When the (010) surface plane of ordered TiSi0.5Ge0.5 (C2/m) (d_slab = 5.4 Å) is calculated with r2SCAN, the work function is 4.1 eV.

When the (10-10) surface plane of sederholmite (NiSe) (d_slab = 12.6 Å) is calculated with PBEsol, the work function is 5.1 eV.

When the (100) surface plane of ordered W0.5Mo0.5Si2 (Cmmm) (d_slab = 9.0 Å) is calculated with PBEsol, the work function is 4.4 eV.

When the (010) surface of CoMnP2 (Pmn21) (15.3 Å film) is calculated with PBEsol (remark: doubtful), the work function is 4.9 eV.